Computed values

- olivine LiMgAsO₄, (101)-oriented surface: the study of adsorption in HSE06 (starting from r2SCAN's structures) energy of adsorption of OH from the Heyd–Scuseria–Ernzerhof (HSE06) functional 2.21 eV
- SmNi₂Zn₉ (I4₁/amd), (210)-oriented surface: the study of adsorption in HSE06 (starting from r2SCAN's structures) energy of adsorption of OH from the Heyd–Scuseria–Ernzerhof (HSE06) functional -1.40 eV, DFT-HSE06 adsorption energy of atomic chlorine -2.19 eV, HSE06 adsorption energy difference E_ads(Cl) − E_ads(OH) -0.798 eV
- delafossite CuAlO₂ (R3̄m), (011̄2)-oriented surface: the study of adsorption in HSE06 (starting from r2SCAN's structures) energy of adsorption of OH from the Heyd–Scuseria–Ernzerhof (HSE06) functional 0.91 eV
- La₂MgGeO₆ (R3̄), (101̄4)-oriented surface: the study of adsorption in HSE06 (starting from r2SCAN's structures) energy of adsorption of OH from the Heyd–Scuseria–Ernzerhof (HSE06) functional 1.34 eV
- BaNb₂O₆ (Pbam), (010)-oriented surface: the study of adsorption in HSE06 (starting from r2SCAN's structures) energy of adsorption of OH from the Heyd–Scuseria–Ernzerhof (HSE06) functional 2.11 eV
- LaAsO₃ (P2₁/m), (101̄)-oriented surface: the study of adsorption in HSE06 (starting from r2SCAN's structures) energy of adsorption of OH from the Heyd–Scuseria–Ernzerhof (HSE06) functional 1.43 eV